First-principles data

r²SCAN run on CuGaSnGeAs4 (I-4, #82) finished: volumetric mass density = 5.51 g/cm^3, formation energy ΔEcp relative to the most competing phases = 9 meV atom⁻¹, N(EF) = 0.01 per eV per atom
r²SCAN run on Fe3Pd2Pt (Cmmm, #65) finished: bulk modulus K = 192 GPa